Relaxed structures from a DFT study of interstitial O near the interface of amorphous HfO2 on monolayer WS2

They can include metastable forms and reference structures, such as a clean host or a free molecule. Learned potentials proposed many of the starting structures, and made any amorphous part.

A periodic cell (H8Hf46O97S32W16), relaxed in r2SCAN+rVV10:
199
Lattice="12.6808 0 0 0 10.9819 0 0 0 19.6542" pbc="T T T"
S 1.193 1.305 1.479
S 4.357 1.313 1.48
S 7.532 1.316 1.474
S 10.713 1.321 1.508
S 2.77 4.05 1.49
S 5.942 4.055 1.474
S 9.13 4.05 1.489
S 12.294 4.05 1.476
S 1.197 6.803 1.465
S 4.351 6.812 1.492
S 7.535 6.805 1.472
S 10.71 6.796 1.462
S 2.791 9.556 1.472
S 5.946 9.554 1.502
S 9.123 9.574 1.501
S 12.302 9.558 1.455
W 2.776 0.395 3.047
W 5.946 0.401 3.049
W 12.297 0.385 3.047
W 4.361 3.142 3.049
W 7.53 3.147 3.038
W 2.776 5.888 3.041
W 5.948 5.889 3.037
W 9.119 5.892 3.033
W 12.298 5.887 3.033
W 1.201 8.632 3.026
W 7.528 8.629 3.043
W 10.726 8.628 3.019
W 9.112 0.412 3.053
W 1.191 3.136 3.052
W 10.714 3.155 3.061
W 4.363 8.637 3.054
S 1.181 1.297 4.601
S 4.362 1.309 4.61
S 7.522 1.324 4.615
S 10.698 1.312 4.615
S 2.778 4.066 4.608
S 5.946 4.064 4.605
S 9.113 4.071 4.61
S 12.302 4.075 4.615
S 1.2 6.805 4.601
S 4.366 6.798 4.608
S 7.534 6.803 4.599
S 10.706 6.803 4.587
S 2.774 9.543 4.611
S 5.953 9.549 4.622
S 9.13 9.526 4.57
S 12.304 9.527 4.583
H 8.933 10.038 6.721
H 11.325 7.555 6.957
O 2.035 2.035 7.174
O 3.381 2.624 7.15
H 8.976 3.45 7.16
O 11.877 10.702 7.22
O 11.895 2.622 7.365
O 12.193 7.616 7.374
O 9.096 10.742 7.358
Hf 10.637 1.171 7.512
H 6.291 5.467 7.487
O 6.751 6.326 7.567
O 1.508 4.725 7.674
O 3.56 6.597 7.723
O 8.896 2.85 7.922
O 5.428 3.967 7.893
O 4.321 9.936 7.872
O 1.943 9.952 8.01
O 5.292 1.158 8.312
Hf 3.563 4.614 8.265
Hf 3.217 0.782 8.379
O 11.138 5.011 8.429
Hf 0.043 9.42 8.419
O 7.59 8.964 8.526
Hf 0.716 2.971 8.564
Hf 0.169 5.963 8.599
Hf 3.275 8.304 8.615
Hf 6.692 2.66 8.69
Hf 6.026 10.234 8.874
O 1.306 7.66 9.081
O 7.565 0.683 9.301
Hf 7.236 7.022 9.296
O 10.462 0.743 9.431
O 0.879 1.189 9.382
O 9.178 6.462 9.439
O 10.742 8.871 9.449
Hf 9.125 10.053 9.444
O 2.925 3.073 9.606
O 7.541 4.489 9.623
O 5.303 8.101 9.558
Hf 9.668 4.433 9.668
O 0.686 4.405 10.026
O 3.716 5.465 10.196
O 3.173 0.27 10.335
O 0.428 9.788 10.395
O 12.249 6.621 10.509
O 6.031 2.576 10.552
O 11.246 3.205 10.572
O 3.076 8.331 10.744
O 5.81 10.614 10.8
O 8.473 8.548 10.891
O 8.647 2.694 11
Hf 10.263 7.39 10.969
O 6.487 6.251 11.132
Hf 1.187 0.57 11.229
Hf 0.9 8.049 11.216
Hf 10.375 1.591 11.324
Hf 4.595 6.979 11.273
Hf 7.174 1.085 11.438
O 10.302 5.361 11.409
O 8.945 10.94 11.357
Hf 2.965 3.978 11.479
Hf 6.872 4.197 11.602
Hf 12.247 4.74 11.732
Hf 4.062 10.219 11.863
O 1.563 5.414 12.064
O 1.804 2.32 12.152
O 11.664 8.328 12.181
O 12.074 0.782 12.252
O 4.919 4.218 12.328
O 5.226 8.614 12.486
O 2.089 10.221 12.49
Hf 8.305 9.312 12.797
O 9.328 7.41 13.025
O 4.538 0.636 13.094
O 6.922 2.447 13.056
O 8.25 4.698 13.058
O 3.801 6.549 13.14
O 1.552 7.888 13.065
O 7.151 10.882 13.182
O 9.847 1.725 13.308
O 12.324 3.587 13.424
O 9.981 9.853 13.587
O 2.839 4.02 13.73
O 12.209 6.158 13.655
Hf 1.856 6.088 14.031
Hf 11.099 7.962 14.108
Hf 11.21 0.387 14.174
Hf 1.367 2.612 14.189
O 6.071 5.965 14.208
Hf 8.584 3.035 14.313
Hf 5.064 7.755 14.334
Hf 8.1 6.304 14.418
O 7.223 8.333 14.405
Hf 1.648 9.466 14.409
Hf 5.937 0.906 14.461
Hf 4.694 4.473 14.47
O 12.292 9.613 14.598
O 1.759 0.559 14.694
O 3.601 9.108 14.86
O 4.841 2.516 15.169
Hf 11.606 4.794 15.204
O 10.034 6.176 15.169
O 12.486 1.772 15.397
O 0.988 4.585 15.357
O 1.406 7.555 15.406
O 10.228 3.283 15.504
O 7.849 4.544 15.535
O 3.502 5.864 15.49
O 7.566 1.803 15.558
O 5.756 10.325 15.686
O 10.218 0.565 15.852
O 9.96 8.724 15.909
O 2.31 2.61 16.148
O 12.027 6.584 16.415
O 5.294 7.82 16.37
O 7.895 6.948 16.495
O 5.333 4.522 16.63
Hf 7.127 8.91 16.599
O 1.687 9.689 16.674
Hf 1.322 0.736 16.75
Hf 3.946 9.527 16.863
Hf 11.262 2.113 17.081
Hf 4.28 2.475 17.13
Hf 10.209 7.121 17.138
O 11.873 4.117 17.197
O 8.12 10.542 17.194
O 3.387 0.547 17.326
Hf 1.275 4.005 17.328
Hf 0.87 7.752 17.274
Hf 7.239 5.09 17.351
Hf 10.295 10.197 17.384
O 12.107 0.143 17.456
Hf 7.785 1.573 17.528
Hf 3.855 6.013 17.468
O 3.119 7.935 17.826
O 1.674 5.948 17.871
O 5.842 1.58 17.955
O 11.642 8.472 17.965
O 0.591 2.236 18.05
O 3.3 4.025 18.077
O 9.777 1.304 18.229
O 7.854 3.455 18.172
O 5.704 9.452 18.154
O 9.209 5.667 18.253
O 8.99 8.516 18.272
O 5.719 6.138 18.531
H 5.897 10.324 18.533
H 9.581 4.873 18.654
H 5.885 6.963 19.003
H 8.864 8.372 19.215

A periodic cell (H8Hf46O97S32W16, charge +1, net moment 1 μB), relaxed in r2SCAN+rVV10:
199
Lattice="12.6808 0 0 0 10.9819 0 0 0 19.6542" pbc="T T T"
S 11.094 6.946 1.443
S 0.018 9.71 1.443
S 4.745 1.446 1.466
S 1.587 1.456 1.461
S 7.902 1.474 1.461
S 11.098 1.475 1.469
S 3.168 4.227 1.529
S 6.353 4.237 1.452
S 9.514 4.202 1.466
S 12.677 4.211 1.459
S 1.577 6.975 1.464
S 4.754 7.006 1.512
S 7.906 6.96 1.474
S 3.181 9.712 1.495
S 6.332 9.714 1.505
S 9.514 9.722 1.458
W 12.68 0.544 3.025
W 6.33 0.56 3.049
W 9.499 0.563 3.011
W 1.546 3.271 3.041
W 4.807 3.278 3.009
W 7.92 3.311 3.018
W 11.095 3.306 3.035
W -0.001 6.041 3.022
W 9.503 6.042 3.012
W 3.171 6.108 3.044
W 6.332 6.052 3.046
W 1.58 8.789 3.035
W 7.923 8.794 3.031
W 11.112 8.787 2.993
W 3.161 0.565 3.053
W 4.758 8.804 3.079
S 3.214 4.22 4.465
S 9.532 9.694 4.543
S 1.558 1.458 4.594
S 4.752 1.484 4.613
S 7.926 1.483 4.588
S 11.07 1.458 4.581
S 6.348 4.217 4.598
S 9.505 4.222 4.59
S 12.671 4.222 4.603
S 1.569 6.962 4.61
S 4.761 6.966 4.635
S 7.931 6.963 4.593
S 11.083 6.959 4.553
S 3.152 9.714 4.617
S 6.36 9.717 4.626
S 12.675 9.692 4.573
O 3.38 4.213 5.932
H 8.99 10.046 6.737
O 2.31 1.889 7.197
H 8.978 3.382 7.222
H 11.092 7.373 7.178
O 11.976 2.525 7.327
O 11.791 10.579 7.274
O 12.02 7.446 7.433
O 9.048 10.772 7.365
H 6.273 5.383 7.468
O 6.671 6.272 7.54
O 3.543 6.635 7.548
Hf 10.652 1.141 7.611
O 1.433 4.725 7.656
O 5.319 3.872 7.828
O 4.22 9.734 7.866
O 8.88 2.758 7.96
O 1.823 9.716 8.003
Hf 3.523 4.717 8.111
O 5.084 1.048 8.272
Hf 3.008 0.452 8.356
Hf 0.956 2.799 8.355
O 10.964 4.896 8.431
O 7.476 8.94 8.5
Hf 12.574 9.237 8.465
Hf 0.022 5.784 8.634
Hf 6.511 2.554 8.693
Hf 3.186 8.142 8.697
Hf 5.889 10.167 8.889
O 1.212 7.467 9.106
O 7.419 0.634 9.287
O 0.926 1.075 9.345
Hf 7.113 7.009 9.28
O 10.605 8.804 9.438
O 10.408 0.669 9.494
O 2.93 3.156 9.455
O 9.033 6.385 9.453
Hf 9.003 10.022 9.451
O 7.393 4.367 9.594
O 5.197 8.009 9.608
Hf 9.511 4.351 9.685
O 3.528 5.579 10.043
O 0.645 4.195 10.055
O 3.068 0.115 10.35
O 0.357 9.641 10.409
O 12.074 6.5 10.489
O 5.853 2.509 10.553
O 11.064 3.16 10.631
O 5.706 10.537 10.819
O 2.972 8.214 10.853
O 8.345 8.51 10.876
O 8.486 2.622 11.043
Hf 10.109 7.317 10.98
O 6.435 6.203 11.11
Hf 1.072 0.467 11.237
Hf 0.803 7.858 11.238
Hf 2.668 4.006 11.284
Hf 10.235 1.537 11.373
O 10.146 5.299 11.444
Hf 4.509 6.806 11.362
O 8.795 10.898 11.355
Hf 7.016 1.045 11.461
Hf 6.716 4.152 11.569
Hf 12.088 4.662 11.708
Hf 3.947 10.087 11.87
O 1.399 5.541 11.977
O 1.679 2.282 12.081
O 4.716 4.423 12.171
O 11.536 8.228 12.169
O 11.955 0.719 12.266
O 5.181 8.519 12.481
O 1.996 10.212 12.54
Hf 8.168 9.279 12.794
O 9.18 7.374 13.022
O 4.439 0.529 13.091
O 6.718 2.444 13.057
O 8.078 4.665 13.056
O 1.382 7.884 13.111
O 7.061 10.878 13.224
O 9.716 1.675 13.345
O 3.653 6.565 13.254
O 12.214 3.554 13.409
O 2.659 4.03 13.622
O 9.861 9.807 13.574
O 12.086 6.119 13.681
Hf 1.69 6.061 14.035
Hf 10.968 7.926 14.096
Hf 11.089 0.338 14.201
Hf 1.25 2.583 14.155
O 5.925 5.947 14.224
Hf 8.438 3.008 14.299
Hf 4.509 4.478 14.4
Hf 7.964 6.268 14.417
Hf 4.97 7.774 14.36
O 7.118 8.313 14.437
Hf 1.527 9.444 14.434
Hf 5.785 0.875 14.468
O 12.161 9.564 14.623
O 1.63 0.538 14.704
O 3.485 9.095 14.878
O 4.687 2.522 15.113
Hf 11.468 4.766 15.213
O 9.904 6.166 15.17
O 12.36 1.752 15.393
O 0.844 4.544 15.351
O 1.321 7.515 15.442
O 7.431 1.78 15.549
O 10.089 3.259 15.5
O 7.738 4.517 15.541
O 3.304 5.715 15.537
O 5.64 10.28 15.708
O 10.087 0.536 15.876
O 9.805 8.718 15.941
O 2.194 2.599 16.131
O 11.898 6.565 16.427
O 5.168 7.778 16.401
O 7.762 6.914 16.513
O 5.212 4.478 16.645
Hf 7.021 8.886 16.617
O 1.572 9.668 16.698
Hf 1.213 0.721 16.752
Hf 3.825 9.5 16.886
Hf 11.143 2.085 17.079
Hf 4.166 2.485 17.096
Hf 10.075 7.106 17.137
O 11.742 4.09 17.206
O 7.994 10.522 17.245
O 3.28 0.533 17.32
Hf 1.15 3.985 17.318
Hf 7.112 5.056 17.348
Hf 0.747 7.723 17.289
Hf 10.176 10.176 17.421
O 11.993 0.121 17.463
Hf 7.678 1.559 17.509
Hf 3.727 5.971 17.471
O 5.733 1.584 17.927
O 1.536 5.917 17.908
O 2.999 7.9 17.857
O 11.512 8.454 17.991
O 0.48 2.217 18.056
O 3.17 3.987 18.107
O 7.765 3.436 18.188
O 5.583 9.411 18.194
O 9.673 1.278 18.259
O 9.094 5.659 18.279
O 8.85 8.487 18.309
H 5.793 10.291 18.544
H 9.477 4.832 18.596
O 5.601 6.113 18.551
H 5.755 7.014 18.864
H 8.694 8.22 19.22

A periodic cell (H8Hf46O97S32W16, charge -2), relaxed in r2SCAN+rVV10:
199
Lattice="12.6808 0 0 0 10.9819 0 0 0 19.6542" pbc="T T T"
S 1.132 1.157 1.444
S 2.734 3.943 1.43
S 12.219 3.943 1.425
S 4.301 1.206 1.493
S 7.485 1.194 1.476
S 10.657 1.19 1.514
S 5.874 3.937 1.487
S 9.083 3.953 1.472
S 1.158 6.682 1.479
S 4.276 6.684 1.514
S 7.483 6.703 1.486
S 10.66 6.697 1.47
S 2.734 9.439 1.478
S 5.902 9.443 1.514
S 12.249 9.428 1.476
S 9.069 9.452 1.536
W 1.149 3.029 2.932
W 2.709 0.285 3.042
W 12.248 0.266 3.047
W 7.501 3.032 3.024
W 10.662 3.044 3.038
W 5.898 5.774 3.041
W 9.072 5.782 3.036
W 12.245 5.758 3.017
W 1.157 8.513 3.042
W 10.677 8.513 3.046
W 5.897 0.294 3.059
W 9.059 0.299 3.07
W 4.251 3.061 3.072
W 2.723 5.694 3.076
W 4.312 8.537 3.055
W 7.472 8.516 3.068
S 1.139 1.239 4.575
S 4.295 1.204 4.617
S 7.469 1.225 4.619
S 10.662 1.214 4.617
S 5.921 3.932 4.579
S 12.293 3.94 4.566
S 9.078 3.956 4.604
S 1.145 6.67 4.607
S 4.312 6.698 4.591
S 7.482 6.679 4.609
S 10.669 6.673 4.594
S 2.723 9.438 4.615
S 5.894 9.445 4.636
S 9.075 9.417 4.601
S 12.263 9.418 4.602
S 2.836 3.993 4.79
O 3.754 4.421 6.066
H 8.978 10.117 6.696
H 11.377 7.464 6.928
O 2.411 1.946 7.171
H 9.025 3.437 7.182
O 11.976 10.683 7.305
O 12.07 2.598 7.355
O 12.209 7.538 7.413
O 9.201 10.771 7.369
Hf 10.767 1.192 7.519
H 6.402 5.449 7.522
O 1.548 4.807 7.649
O 6.761 6.354 7.617
O 3.673 6.761 7.626
O 4.36 9.836 7.882
O 8.962 2.857 7.962
O 5.524 3.986 7.952
Hf 3.682 4.808 8.027
O 1.966 9.823 8.052
Hf 3.159 0.568 8.346
O 5.242 1.144 8.291
Hf 1.091 2.878 8.302
O 11.118 4.978 8.441
O 7.602 9.014 8.516
Hf 0.042 9.32 8.469
Hf 0.164 5.881 8.61
Hf 6.687 2.64 8.705
Hf 3.319 8.263 8.737
Hf 6.026 10.253 8.9
O 1.346 7.557 9.135
O 7.57 0.69 9.298
Hf 7.252 7.095 9.32
O 10.506 0.766 9.441
O 1.089 1.19 9.363
O 3.077 3.244 9.424
Hf 9.147 10.094 9.431
O 9.183 6.469 9.452
O 10.759 8.885 9.457
O 7.557 4.473 9.645
Hf 9.658 4.429 9.68
O 5.335 8.115 9.653
O 0.813 4.278 10.071
O 3.646 5.675 10.104
O 3.223 0.199 10.354
O 0.5 9.729 10.423
O 12.208 6.578 10.484
O 6.021 2.583 10.573
O 11.22 3.244 10.625
O 5.854 10.627 10.836
O 3.107 8.31 10.889
O 8.485 8.581 10.88
O 8.647 2.687 11.018
Hf 10.253 7.395 10.975
O 6.578 6.296 11.148
Hf 1.234 0.555 11.23
Hf 2.783 4.106 11.22
Hf 0.934 7.936 11.245
Hf 10.389 1.606 11.325
O 10.287 5.376 11.446
Hf 4.645 6.883 11.375
O 8.952 10.962 11.351
Hf 7.182 1.12 11.458
Hf 6.855 4.233 11.586
Hf 12.232 4.746 11.698
Hf 4.091 10.167 11.872
O 1.516 5.646 11.989
O 1.829 2.359 12.09
O 12.101 0.802 12.237
O 4.879 4.501 12.2
O 11.678 8.305 12.169
O 5.329 8.616 12.504
O 2.147 10.3 12.55
Hf 8.309 9.354 12.793
O 9.324 7.45 13.025
O 4.579 0.606 13.105
O 6.884 2.513 13.059
O 8.231 4.742 13.06
O 1.524 7.974 13.118
O 7.215 10.957 13.226
O 9.864 1.765 13.31
O 3.796 6.655 13.265
O 12.363 3.648 13.405
O 2.791 4.134 13.624
O 10.005 9.89 13.556
O 12.224 6.214 13.703
Hf 1.828 6.151 14.04
Hf 1.398 2.675 14.143
Hf 11.104 8.011 14.1
Hf 11.236 0.432 14.165
O 6.07 6.042 14.228
Hf 8.586 3.083 14.297
Hf 4.642 4.579 14.402
Hf 8.109 6.347 14.425
Hf 5.116 7.866 14.372
O 7.27 8.39 14.446
Hf 1.661 9.53 14.435
Hf 5.932 0.953 14.467
O 12.299 9.659 14.599
O 1.774 0.622 14.694
O 3.607 9.156 14.888
O 4.828 2.606 15.092
Hf 11.612 4.848 15.223
O 10.049 6.242 15.175
O 12.499 1.833 15.365
O 0.986 4.633 15.354
O 1.413 7.602 15.446
O 10.237 3.336 15.485
O 7.882 4.593 15.535
O 3.442 5.828 15.542
O 7.577 1.862 15.552
O 5.771 10.332 15.662
O 10.231 0.609 15.831
O 9.979 8.774 15.904
O 2.333 2.683 16.111
O 5.303 7.858 16.416
O 12.035 6.605 16.479
O 7.909 6.991 16.509
O 5.352 4.569 16.602
Hf 7.143 8.953 16.64
Hf 1.349 0.805 16.738
O 1.695 9.752 16.694
Hf 3.953 9.584 16.887
Hf 11.282 2.159 17.062
Hf 4.302 2.57 17.074
O 11.886 4.15 17.195
Hf 10.214 7.177 17.151
O 8.136 10.599 17.178
O 3.41 0.616 17.284
Hf 1.297 4.064 17.317
Hf 0.882 7.801 17.306
O 12.124 0.203 17.432
Hf 7.25 5.128 17.351
Hf 10.314 10.252 17.37
Hf 7.798 1.625 17.517
Hf 3.865 6.061 17.489
O 3.117 7.988 17.835
O 5.845 1.63 17.887
O 1.686 5.995 17.892
O 0.624 2.289 18.026
O 11.64 8.545 17.96
O 3.316 4.072 18.06
O 9.796 1.36 18.203
O 7.86 3.496 18.172
O 9.224 5.701 18.241
O 5.705 9.563 18.157
O 8.984 8.577 18.262
O 5.733 6.124 18.536
H 5.88 10.447 18.517
H 9.595 4.941 18.703
H 5.896 6.781 19.222
H 8.876 8.527 19.221

A periodic cell (H8Hf46O97S32W16, charge -1, net moment 1 μB), relaxed in r2SCAN+rVV10:
199
Lattice="12.6808 0 0 0 10.9819 0 0 0 19.6542" pbc="T T T"
S 7.489 1.595 1.525
S 10.677 7.046 1.513
S 1.17 7.06 1.514
S 4.331 7.085 1.533
S 7.51 7.072 1.52
S 2.765 9.836 1.523
S 12.275 9.832 1.502
S 1.162 1.583 1.55
S 4.341 1.586 1.56
S 10.656 1.58 1.608
S 2.744 4.312 1.556
S 5.926 4.308 1.554
S 9.099 4.295 1.584
S 12.253 4.299 1.559
S 5.92 9.86 1.565
S 9.093 9.876 1.552
W 12.278 0.645 3.115
W 2.742 0.67 3.114
W 5.945 0.705 3.148
W 9.018 0.71 3.149
W 1.163 3.404 3.131
W 4.333 3.413 3.117
W 7.495 3.38 3.141
W 2.757 6.157 3.094
W 5.922 6.168 3.089
W 9.087 6.159 3.098
W 12.268 6.151 3.092
W 1.177 8.897 3.067
W 4.334 8.912 3.1
W 7.5 8.902 3.083
W 10.705 8.887 3.057
W 10.682 3.411 3.159
S 1.181 7.075 4.647
S 7.502 7.085 4.649
S 10.674 7.075 4.638
S 9.099 9.779 4.609
S 12.279 9.774 4.622
S 10.669 1.55 4.711
S 1.157 1.565 4.682
S 4.317 1.588 4.69
S 2.762 4.338 4.68
S 9.083 4.347 4.701
S 12.275 4.349 4.696
S 5.91 4.359 4.67
S 4.342 7.08 4.654
S 2.745 9.81 4.659
S 5.928 9.809 4.68
S 7.426 1.65 4.787
O 7.176 1.905 6.314
H 9.018 10.09 6.705
H 11.327 7.358 6.992
O 2.515 1.931 7.248
H 9.212 3.294 7.221
O 12.142 2.523 7.349
O 12.009 10.607 7.326
H 6.326 5.354 7.407
O 12.197 7.435 7.404
O 9.277 10.696 7.408
O 6.731 6.231 7.531
Hf 10.812 1.141 7.604
O 1.631 4.687 7.633
O 3.673 6.563 7.61
O 5.332 3.82 7.774
O 4.345 9.688 7.839
O 9.203 2.751 8.028
O 1.955 9.67 8.022
Hf 3.13 0.417 8.344
O 5.172 0.988 8.29
Hf 3.628 4.683 8.272
Hf 1.106 2.776 8.375
O 11.087 4.921 8.386
Hf 6.623 2.469 8.462
O 7.614 8.889 8.476
Hf 0.013 9.205 8.461
Hf 0.163 5.75 8.601
Hf 3.307 8.122 8.684
Hf 6.019 10.113 8.855
O 1.355 7.42 9.12
O 7.543 0.576 9.239
Hf 7.245 6.953 9.243
O 1.071 1.041 9.34
O 9.155 6.351 9.44
O 10.749 8.757 9.443
Hf 9.147 9.981 9.425
O 10.545 0.624 9.496
O 7.533 4.303 9.487
O 3.045 3.133 9.583
Hf 9.649 4.311 9.621
O 5.341 7.99 9.599
O 0.708 4.196 9.979
O 3.685 5.537 10.142
O 3.193 0.099 10.35
O 6.027 2.46 10.44
O 0.492 9.613 10.413
O 12.211 6.47 10.472
O 11.196 3.117 10.6
O 3.115 8.21 10.831
O 5.818 10.491 10.785
O 8.473 8.468 10.865
O 8.625 2.608 11.037
Hf 10.24 7.271 10.966
O 6.55 6.127 11.061
Hf 1.2 0.445 11.23
Hf 0.925 7.833 11.226
Hf 10.353 1.507 11.347
Hf 4.674 6.853 11.347
O 8.915 10.866 11.33
Hf 7.132 1.01 11.379
Hf 2.905 3.962 11.413
O 10.286 5.258 11.421
Hf 6.869 4.065 11.484
Hf 12.224 4.613 11.663
Hf 4.07 10.086 11.865
O 1.532 5.448 11.994
O 1.81 2.253 12.105
O 12.082 0.698 12.249
O 4.889 4.261 12.224
O 11.669 8.186 12.161
O 5.312 8.516 12.492
O 2.118 10.182 12.534
Hf 8.289 9.246 12.769
O 6.871 2.379 13.011
O 8.189 4.63 13.029
O 9.31 7.334 13.008
O 4.545 0.533 13.078
O 1.544 7.841 13.089
O 3.8 6.509 13.203
O 7.156 10.824 13.168
O 9.843 1.639 13.329
O 12.341 3.535 13.398
O 9.982 9.774 13.552
O 2.808 3.987 13.671
O 12.23 6.109 13.701
Hf 1.823 6.028 14.033
Hf 11.087 7.89 14.088
Hf 11.21 0.306 14.176
Hf 1.365 2.55 14.158
O 6.059 5.923 14.215
Hf 8.56 2.976 14.267
Hf 5.929 0.839 14.434
Hf 4.67 4.44 14.426
Hf 8.096 6.229 14.399
Hf 5.089 7.728 14.361
O 7.244 8.272 14.421
Hf 1.646 9.405 14.424
O 12.285 9.531 14.59
O 1.751 0.499 14.695
O 3.601 9.048 14.869
O 4.832 2.478 15.116
Hf 11.596 4.735 15.207
O 10.035 6.136 15.163
O 12.48 1.717 15.371
O 0.977 4.512 15.35
O 1.413 7.484 15.43
O 7.561 1.745 15.526
O 10.212 3.229 15.473
O 7.858 4.485 15.521
O 3.458 5.739 15.516
O 5.761 10.24 15.669
O 10.214 0.496 15.848
O 9.957 8.674 15.923
O 2.315 2.556 16.122
O 5.294 7.747 16.391
O 12.025 6.498 16.463
O 7.9 6.889 16.506
O 5.338 4.461 16.613
Hf 7.136 8.849 16.609
Hf 1.332 0.683 16.741
O 1.691 9.632 16.682
Hf 3.95 9.467 16.876
Hf 11.26 2.048 17.06
Hf 4.289 2.435 17.09
Hf 10.21 7.074 17.147
O 11.869 4.04 17.186
O 8.12 10.481 17.197
O 3.399 0.494 17.304
Hf 1.278 3.944 17.316
Hf 7.242 5.03 17.342
Hf 0.873 7.684 17.293
O 12.116 0.088 17.435
Hf 10.302 10.143 17.403
Hf 7.794 1.518 17.497
Hf 3.853 5.942 17.476
O 3.115 7.87 17.828
O 5.851 1.536 17.904
O 1.676 5.877 17.895
O 0.6 2.176 18.033
O 11.655 8.428 17.968
O 7.879 3.397 18.146
O 3.302 3.95 18.074
O 9.787 1.235 18.22
O 5.709 9.38 18.165
O 9.205 5.623 18.262
O 9.017 8.475 18.315
O 5.711 6.043 18.547
H 5.909 10.227 18.589
H 9.571 4.84 18.69
H 5.878 6.826 19.086
H 8.896 8.3 19.254
